Calculated properties

Compound & Space group & Case & measured & Functional & Remark & Result \\
\hline
Al$_{5}$GaN$_{5}$P & R3 & Ge-on-Al substitution (site 1 of 3), 1 out of 10 & - & DD-RSH-CAM & - & theoretical maximum bandgap in the neighbourhood of the Fermi energy 1.718 eV; theoretical energy gap between occupied and unoccupied states 0.455 eV; net spin magnetic moment per cell 1 μ_B; maximum spin magnetic moment on a single atom 0.217 μ_B \\
InGa3As4 & I-42m & Ge substituting for Ga (site 2 of 2), 1 in 12 & In0.25Ga0.75As (alloy, F-43m): band gap = 1.18 eV (film, strained on GaAs, optical measurement) & HSE06 hybrid DFT & - & theoretical maximum bandgap in the neighbourhood of the Fermi energy 0.686 eV; theoretical energy gap between occupied and unoccupied states 0.000 eV \\
Ga$_{7}$InSe$_{5}$S$_{3}$ & P1 & Te-on-S substitution (site 3 of 3), 1 out of 6 & - & HSE06+D3(BJ) & - & theoretical maximum bandgap in the neighbourhood of the Fermi energy 1.912 eV; theoretical energy gap between occupied and unoccupied states 1.912 eV \\
Zn$_{2}$CdMgO$_{4}$ & Pmm2 & neutral Zn vacancy, periodic cell with 32 atoms & - & DD-r2SCANH & - & theoretical maximum bandgap in the neighbourhood of the Fermi energy 1.517 eV; theoretical energy gap between occupied and unoccupied states 1.205 eV; net spin magnetic moment per cell 2 μ_B; maximum spin magnetic moment on a single atom 0.731 μ_B \\
Zn$_{4}$Mg$_{3}$O$_{7}$ & Imm2 & N-on-O substitution (site 4 of 4), 1 out of 14 & - & HSE06 hybrid DFT & doubtful & theoretical maximum bandgap in the neighbourhood of the Fermi energy 1.773 eV \\
SnCd$_{2}$SiAs$_{4}$ & I$\bar{4}$ & Pb-on-Sn substitution, 1 out of 4 & - & B3LYP & - & theoretical maximum bandgap in the neighbourhood of the Fermi energy 0.849 eV; theoretical energy gap between occupied and unoccupied states 0.849 eV \\
AlGa$_{5}$As$_{4}$Sb$_{2}$ & P3m1 & Te-on-Sb substitution (next to 4 Ga), 1 out of 8 & - & HSE06 hybrid DFT & - & theoretical maximum bandgap in the neighbourhood of the Fermi energy 0.260 eV; theoretical energy gap between occupied and unoccupied states 0.000 eV \\
3R-CuLaO$_{2}$ & - & Ti-on-Cu substitution, 1 out of 8 & - & DFT (PBEsol) & doubtful: the moment doesn't fit the electron count, so bands are partly filled on this k-mesh & theoretical maximum bandgap in the neighbourhood of the Fermi energy 0.746 eV; theoretical energy gap between occupied and unoccupied states 0.000 eV \\
SnSi$_{2}$N$_{4}$ & Cc & - & - & HSE12s & - & theoretical maximum bandgap in the neighbourhood of the Fermi energy 3.811 eV; theoretical energy gap between occupied and unoccupied states 3.811 eV \\
Al$_{2}$Bi$_{2}$SrO$_{7}$ & R32 & - & - & DFT (PBEsol) & - & theoretical maximum bandgap in the neighbourhood of the Fermi energy 3.323 eV; theoretical energy gap between occupied and unoccupied states 3.323 eV \\
Sr$_{4}$GeS$_{5}$ & I4 & In-on-Sr substitution, 1 out of 16 & - & evGW@r2SCAN & doubtful: the cells may differ in a second way, such as a distortion that only some of them made, so their differences needn't come from the stated change & theoretical maximum bandgap in the neighbourhood of the Fermi energy 1.591 eV; theoretical energy gap between occupied and unoccupied states 1.591 eV \\
LiAg2BiCl6 & R3 & neutral Ag vacancy (site 2 of 2), 30-atom cell & - & DD-r2SCANH & - & theoretical maximum bandgap in the neighbourhood of the Fermi energy 4.135 eV; net spin magnetic moment per cell 1 μ_B; maximum spin magnetic moment on a single atom 0.167 μ_B \\